Calculated properties

- orthorhombic PtRuZr2Ge2 (space group Pmc2_1): PET-OMat-S (machine-learned potential) cell volume per atom 17.2 Å³ per atom
- monoclinic Y5S6 (space group C2/m): MACE-MPA-0 (machine-learned potential) wavenumber of the lowest-lying optical phonon at the Brillouin zone centre (negative if imaginary) 94.31 cm^-1
- rhombohedral KCs4H5 (space group R-3m), (11-20) surface, 4.3 Å slab: N12-SX calculated band gap 2.85 eV
- hexagonal Zr2N2Te (space group P6_3/mmc), (11-20) surface, 3.7 Å slab: DFT-r2SCAN surface energy per unit area 1.02 J m-2
- Nb4VIr5 (space group P4/mmm), (110) surface, 8.0 Å film: r2SCAN+SOC workfunction 4.54 eV
- monoclinic Ga4InP4As (space group Cm), (010) surface, 7.9 Å slab: HISS+SOC conduction band minimum below the vacuum level 3.86 eV
- tetragonal Rh4Fe (space group I4/mmm), (101) surface, 7.9 Å slab: BEEF-vdW (remark: not the ground state) calculated band gap 0.00 eV
- triclinic Al4In2N3P3 (space group P1), tin dopant on an indium site (site 1 of 2), site fraction 1/4: PET-OMAD-S (machine-learned potential) substitutional energy 0.16 eV
- orthorhombic W10Nb4MoTa (space group Amm2): PET-OMat-S (machine-learned potential) ΔEf -0.05 eV atom⁻¹
- tetragonal Pt5Rh4 (space group I4/mmm): r2SCAN+D3(BJ)-ATM ΔEf -0.02 eV atom⁻¹
- tetragonal Sc2SbTe (space group P4/mmm), sulfur dopant on a tellurium site, site fraction 1/8: DFT (LDA) (remark: doubtful: it includes the strain energy of another functional's geometry) substitutional energy -1.59 eV
- monoclinic ZnMg2Te3 (space group Cc): DFT-HSE06 calculated minimum direct band gap 2.850 eV
- NbSiSb (space group P4/nmm), Ga substituting for Sb, 1 in 8: DFT-PBEsol density of states within about 0.4 eV of the Fermi energy 0.252 states/eV per atom
- monoclinic ZrSc3O (space group Cm), neutral scandium vacancy defect (site 2 of 4), 30-atom cell, μi = μi(pure element): DFT-r2SCAN energy of formation 2.27 eV
- rhombohedral SrBaTe2 (space group R3m), arsenic dopant on a tellurium site (site 2 of 2), site fraction 1/14: r2SCAN+D4 (remark: doubtful: it includes the strain energy of another functional's geometry) substitutional energy 2.69 eV
- tetragonal MoZrN (space group P4/nmm): DFT-PBEsol cell volume per atom 13.2 Å³ per atom
- monoclinic Al2GaAu3 (space group P2_1/m): DFT (LDA) density of states within about 0.4 eV of the Fermi energy 0.269 states/eV per atom
- rhombohedral AgAu2RhMg4 (space group R-3m), neutral gold vacancy defect, 32-atom supercell: DFT-r2SCAN mean outward displacement of first-shell atoms from the defect site -0.011 angstrom, displacement d_max of the most displaced host atom 0.154 angstrom
- Al8P3As2Sb3 (space group Cm), Se substituting for As (site 1 of 2), 1 in 4: DFT-HSE06 calculated maximum gap around the Fermi energy 0.810 eV, calculated HOMO-LUMO gap 0.000 eV
- monoclinic In5As3S3 (space group Pm), zinc dopant on an indium site (next to 4 As), site fraction 1/15: DFT-HSE06 calculated maximum gap around the Fermi energy 0.767 eV, calculated HOMO-LUMO gap 0.000 eV
- orthorhombic PtOF2 (space group Pca2_1): GAM (remark: doubtful: it includes the strain energy of another functional's geometry) ΔEf -0.79 eV atom⁻¹
- tetragonal MnSrP (space group P4/nmm), iron dopant on a manganese site, site fraction 1/8: DFT-r2SCAN (remark: doubtful) substitutional energy -0.10 eV
- Ge2SeTe, atomically thin sheet, at an in-plane biaxial strain of +0.75%: DFT-PBEsol (remark: doubtful) conduction band minimum below the vacuum level 3.65 eV
- trigonal K2Rb3CsAs2 (space group P3m1), germanium dopant on an arsenic site (next to 1 Cs, 3 K and 7 Rb), site fraction 1/8: MACE-MPA-0 (machine-learned potential) substitutional energy 1.63 eV
- hexagonal Zn3Cu2Sc3 (space group P-62m), aluminum dopant on a zinc site, site fraction 1/9: DFT-HSE06 density of states within about 0.4 eV of the Fermi energy 0.605 states/eV per atom
- cubic ZnAgPd2 (space group Fm-3m): DFT-PBEsol density of states within about 0.4 eV of the Fermi energy 0.229 states/eV per atom
- chalcopyrite copper gallium sulfide, tin dopant on a gallium site, site fraction 1/8: DD-RSH-CAM calculated HOMO-LUMO gap 0.000 eV
- trigonal SnPb2STe2 (space group P-3m1), (11-20) surface, 8.8 Å slab: DFT-PBEsol conduction band minimum below the vacuum level 3.84 eV
- monoclinic B4Si4Ge4As3P (space group P2): DFT-r2SCAN (remark: doubtful: the gap is so narrow that the bands may be inverted) me* 0.32 m0
- cubic Fe3GaN4 (space group P-43m): DFT-PBEsol calculated band gap 0.00 eV
- tetragonal InAuBa2O4 (space group P4/mmm), thallium dopant on an indium site, site fraction 1/4: DFT-r2SCAN substitutional energy 3.12 eV
- YLF (YLF), (001) surface, 10.7 Å slab: r2SCAN+SOC conduction band minimum below the vacuum level 1.33 eV